DFT results

crystal	system	theory	remark	ΔE_rem (minimum over sites found, any ligands supplied by the surface) [eV]
reconstructed fluorinated rutile TiO2(110) surface exposing terminal and bridging F, following replacement of 3.5 O per nm² with 2 F each	removal of one surface atom as TiF4(g), in-plane supercell area: 1.15 nm2	HSE06//r2SCAN+rVV10	not checked against measurements; a rebuilt layer, which a real surface needn't reach; an upper bound; sensitive to the slab's thickness	2.42